Computed values

- tetragonal CuCo4 (I4/mmm), neutral cobalt monovacancy (next to 12 Co), 25-atom cell, Cu-rich growth conditions: PBEsol defect formation enthalpy ΔHf 2.16 eV
- cubic Ag5Ca (F-43m), neutral calcium monovacancy, 24-atom cell, Ca-rich growth conditions: vdW-DF2 (remark: doubtful) defect formation enthalpy ΔHf 2.07 eV
- monoclinic Sn3GeSi2 (Cm), neutral germanium-on-tin antisite (next to 1 Ge and 3 Sn), pure-element reservoirs, 36-atom supercell: HSE06 (remark: doubtful: it includes the strain energy of another functional's geometry) defect formation enthalpy ΔHf -0.01 eV
- orthorhombic VTi2Ge6 (C222), neutral germanium monovacancy (next to 5 Ge, 4 Ti and 1 V), pure-element reservoirs, 36-atom supercell: vdW-DF3-opt2 (remark: doubtful: it includes the strain energy of another functional's geometry) defect formation enthalpy ΔHf 1.87 eV
- IrRhNiAl3 (P3m1), neutral Rh vacancy, 36-atom cell, from the pure elements: r²SCAN defect formation enthalpy ΔHf 1.52 eV
- Hf4AlC2Se (P-6m2), neutral Se-on-C antisite, 32-atom cell, from the pure elements: HSE06 (remark: doubtful: it includes the strain energy of another functional's geometry) defect formation enthalpy ΔHf 2.26 eV
- La2Cu3AuAs4 (P-4m2), neutral As vacancy (site 1 of 3), 40-atom cell, from the pure elements: r²SCAN defect formation enthalpy ΔHf 0.49 eV
- monoclinic TlKTeSe4 (Cm), neutral tellurium-on-selenium antisite (site 2 of 2), pure-element reservoirs, 28-atom supercell: SevenNet-l3i5 (machine-learned potential) defect formation enthalpy ΔHf 0.10 eV
- orthorhombic AlIn3As2Sb2 (Pmm2), neutral indium-on-antimony antisite (next to 4 In), pure-element reservoirs, 32-atom supercell: PBEsol defect formation enthalpy ΔHf 1.19 eV
- monoclinic Hg2AsCl2 (C2/m), neutral mercury-on-chlorine antisite (site 2 of 3), pure-element reservoirs, 40-atom supercell: PET-OMAD-S (machine-learned potential) defect formation enthalpy ΔHf 1.41 eV
- hexagonal Bi2RuSc6 (P-62m), neutral ruthenium-on-bismuth antisite, pure-element reservoirs, 27-atom supercell: BEEF-vdW (remark: doubtful: it includes the strain energy of another functional's geometry) defect formation enthalpy ΔHf 0.75 eV
- tetragonal Zn4CuHf5 (P4/mmm), neutral zinc monovacancy (site 2 of 2), pure-element reservoirs, 40-atom supercell: BEEF-vdW (remark: doubtful: it includes the strain energy of another functional's geometry) defect formation enthalpy ΔHf 1.63 eV
- tetragonal Ir2MgO6 (P4_2/mnm), neutral iridium monovacancy, pure-element reservoirs, 36-atom supercell: vdW-DF-cx (remark: doubtful: it includes the strain energy of another functional's geometry) defect formation enthalpy ΔHf 5.64 eV
- rhombohedral RbSbTe2 (R3m), neutral antimony self-interstitial, pure-element reservoirs, 28-atom supercell: r²SCAN (remark: doubtful: it includes the strain energy of another functional's geometry) defect formation enthalpy ΔHf 2.46 eV
- cubic RuNbK2O6 (Fm-3m), neutral ruthenium monovacancy, pure-element reservoirs, 40-atom supercell: HSE06 (remark: doubtful: it includes the strain energy of another functional's geometry) defect formation enthalpy ΔHf 10.04 eV
- tetragonal In4Y3Sr (P4/mmm), neutral indium monovacancy, pure-element reservoirs, 32-atom supercell: r²SCAN (remark: doubtful) defect formation enthalpy ΔHf 1.40 eV